DFT results

1. PtHgCl6 [C2/m], -3% uniaxial strain along [001]: HSE06+D3 cell length a 6.532 Å, lattice constant b 10.66 Å, c-axis lattice parameter 6.167 Å, density ρ 4.990 g/cm³, ⟨d_NN⟩ 2.348 Å, shortest Hg–X distance (X in the first shell) 2.599 Å